Calculated properties

formula; space group; case; method; remark; result
C4H20Cl6Ir2O6; P-1, triclinic; under 4 GPa; rVV10; doubtful; directional harmonic mean hole mass ⟨1/mh*⟩⁻¹ 5.165 mₑ
Ni10Pd4CoFe; C2/m, monoclinic; uniaxially strained by -1% along [010]; BEEF-vdW; -; net magnetization 0.73 μB per atom